[r2SCAN with HSE06's shift] amorphous Ge29Si22Te49 (remark: a learned potential made the glass; this method failed a lab check: Tauc gap, between like materials): calculated Tauc-plot optical bandgap = 0.706 eV
[r2SCAN with HSE06's shift] amorphous Si0.63Ba0.37O1.63 (remark: a learned potential made the glass): calculated Tauc-plot optical bandgap = 6.13 eV, n at 633 nm = 1.631
[r2SCAN with HSE06's shift] amorphous Ti0.54Ta0.46O2.23 (remark: a learned potential made the glass): calculated Tauc-plot optical bandgap = 4.19 eV, n at 633 nm = 2.250
[r2SCAN with HSE06's shift] amorphous B0.59P0.23Al0.18O1.73 (remark: a learned potential made the glass): calculated Tauc-plot optical bandgap = 7.63 eV, n at 633 nm = 1.497
[r2SCAN with HSE06's shift] amorphous As15Ge30Sb24Se31 (remark: a learned potential made the glass; this method failed a lab check: Tauc gap, between like materials): calculated Tauc-plot optical bandgap = 0.545 eV
[r2SCAN with HSE06's shift] amorphous Hf0.71Al0.19Zr0.1O1.905 (remark: a learned potential made the glass): calculated Tauc-plot optical bandgap = 5.49 eV, n at 633 nm = 2.040
[r2SCAN with HSE06's shift] amorphous Al0.55Zr0.24Si0.16Hf0.05O1.725 (remark: a learned potential made the glass): calculated Tauc-plot optical bandgap = 5.48 eV, n at 633 nm = 1.805
[r2SCAN with HSE06's shift] amorphous Nb0.72Ta0.21Ti0.07O2.465 (remark: a learned potential made the glass): calculated Tauc-plot optical bandgap = 4.13 eV, n at 633 nm = 2.191